Simulation summary

According to HSE06, monoclinic Cs$_2$RbTl$_3$I$_6$ (C2/m) has a mean distance from the Cs site to its 6 nearest neighbours of 3.838 Å.